First-principles data

Within r2SCAN+rVV10, a sheet of H₂CoO₂ [P-3m1] (2 monolayers) is found to have a cleavage energy of 0.72 J/m².